Calculated properties

At the r2SCAN+rVV10 level, a K substitutional on Sb in rhombohedral antimony telluride shows a Bader charge of the K atom (defect charge -2) of 0.73 e.